Computed values

Formula  Space group  Case  Method  Remark  Result
pristine am-InGaZnO4 surface  -  In atom (bonded to 3 N, and to 2 O of the surface) of intact adsorbed In(NMe2)3, coverage 0.86 per nm²  HSE06 ΔSCF on r²SCAN+rVV10 geometries  its lab check passed, but had no case like this; one small patch, and a learned potential made the glass; its calibration, in a metal, may not carry over  In 3d5/2 XPS peak position on a binding-energy scale zeroed at the adsorbate-free surface's vacuum level and calibrated with one measured line 450.84 eV
ceria (CeO2)  -  nitrogen interstitial  r²SCAN with HSE06 band edges  a lower state may be missing; such peaks were too low in GaN  emission peak energy for radiative electron capture in charge state 0 1.22 eV
6-atom copper cluster supported on the bare (10-10) surface of wurtzite ZnO  -  unreacted with the surface  r²SCAN+rVV10  this method missed its lab check  energy of the heaped or upright form less the flat-lying form 0.21 eV
diamond cubic Si  Fd-3m  Ti on Si's site, charge -1, spin 1/2, about D2d symmetry, nucleus: Ti with 4 Si at 2.50 Å, part of the defect and with the most spin  DD-PBE0 on HSE06 geometries  transition-metal guests' couplings missed their lab check; sensitive to the k-mesh; the orbital term is left out, and may be large  axial component of the ⁴⁷Ti hyperfine tensor, (A∥ − a_iso)/2 7.47 MHz
Ge-doped puckered SnSe monolayer, Ge on the Sn sublattice, free-standing  -  -  r²SCAN+rVV10  -  stable charge state at midgap Fermi level 0.00 e
isolated system of one neutral argon atom and one neutral manganese atom  -  lowest electronic state found, spin-unrestricted  scalar-relativistic MP2  unlike r2SCAN's  number of spin-up minus spin-down electrons with the atoms 1.5 Å apart 5
clean AlN(10-10)  -  Cl atom (bonded to Ti, and to Al of the surface; one of 4 alike) of intact adsorbed TiCl4, coverage 1.08 per nm²  r²SCAN ΔSCF on r²SCAN+rVV10 geometries  its lab check passed, but had no case like this; partly dissociated, with a bond stretched by over 18%  Cl 2p3/2 XPS peak position on a binding-energy scale zeroed at the adsorbate-free surface's vacuum level and calibrated with one measured line 204.05 eV
the bcc Mo(110) / 7.1 O atoms per nm² / bcc W(110) junction  -  listed from the bottom up, strained by up to 0.3%, close-packed rows parallel  r²SCAN + Landauer transport  this method missed its lab check on sharp joins of pure metals; an idealized interface  RA 1.19 fΩ m²; R̄ (incident from bottom Mo) 61.4 %; average reflection probability R for electrons incident from the upper W side 44.7 %; Landauer G/A 0.4459 ×10¹⁵ S/m²